Calculated properties

Compound; Space group; Case; Theory; Remark; Result
Sn₂GeSSe₅; -; isolated sheet; r²SCAN; -; "a 3.739 angstrom; b-axis length 19.40 angstrom; out-of-plane distance between the outermost atoms 3.220 angstrom"
orthorhombic PdPtCd₄Zn₂; Pmm2, no. 25; neutral palladium antisite on the zinc site (next to 8 Cd, 2 Pt and 2 Zn), 32-atom cell, μi = μi(pure element); r2SCAN+rVV10; doubtful: it includes the strain energy of another functional's geometry; formation energy -0.9 eV